Formula, Symmetry, Case, Method, Remark, Result, experiment
Pt2NiGa, I4/mmm, -, DFT-r2SCAN, -, density of states within about 0.4 eV of the Fermi level 0.706 states/eV per atom; spin polarisation near the Fermi level -61.51 %; largest spin moment on one atom 0.740 μB, -
β-Cr2N, -, -, DFT-HSE06, -, energy of formation 0.41 eV per atom, formation enthalpy -129 kJ/mol
Zr2Si, P4/nmm, -, DFT-HSE06, -, bulk modulus 125 GPa, -
TmPdSb, F-43m, -, PBEsol+SOC, -, net moment 0.46 μB per atom, -
TiNbCo4, Pmma, 2/2 SL, DFT-r2SCAN, doubtful, density 8.210 g/cm³; mean distance to the nearest neighbour 2.501 Å; lattice constant a 4.746 Å; lattice constant b 4.773 Å; lattice constant c 6.722 Å; mean distance from Ti to its 16 nearest neighbours 2.815 Å, -
PdPtNi6, P-3m1, 2/2 SL, DFT-r2SCAN, -, net moment 0.71 μB per atom, -
wurtzite CdTe, -, -, Stillinger-Weber (force field), -, shear modulus (Hill average) 19.94 GPa; Young's modulus (Hill average) 51.76 GPa; elastic constant C11 70.58 GPa; elastic constant C12 30.35 GPa; elastic constant C13 26.96 GPa; elastic constant C33 73.95 GPa, "CdTe (F-43m): shear modulus 14.2 GPa; CdTe (cubic, F-43m): Young's modulus 36.52 GPa"
CrHfCN, Pmma, 2/2 SL, DFT-PBEsol, -, energy of formation -0.79 eV per atom, -
LaYMgGa, P4mm, -, PET-OMat-S (machine-learned potential), -, bulk modulus 42 GPa, -
CuIrAl4, Pmmn, 2 + 2 superlattice, BEEF-vdW, -, density of states within about 0.4 eV of the Fermi level 0.415 states/eV per atom, -
Nb2Ti2MoWCo2, P4mm, 1/1 SL, PET-OMat-S (machine-learned potential), -, shear modulus (Hill average) 52.87 GPa; Young's modulus (Hill average) 144.5 GPa; elastic constant C11 263.2 GPa; elastic constant C12 161.9 GPa; elastic constant C13 118.9 GPa; elastic constant C33 299.0 GPa, -
NiAgIn4, P4/nbm, 1/1 SL, DFT (LDA), doubtful: it includes the strain energy of another functional's geometry, energy of formation -0.08 eV per atom, -
AgCu6In, P-6m2, -, DFT-PBEsol, -, volume 13.2 Å³ per atom, -
LaNi, P63/mmc, -, DFT-HSE06, -, density of states within about 0.4 eV of the Fermi level 0.746 states/eV per atom, -
La2Rh2Pd2BiSbAs2, P4mm, 1/1 SL, DFT-PBEsol, -, volume 20.6 Å³ per atom, -
Ta2Ti2WRu3, P4mm, 2/2 SL, DFT (LDA), doubtful: it includes the strain energy of another functional's geometry, energy of formation -0.43 eV per atom, -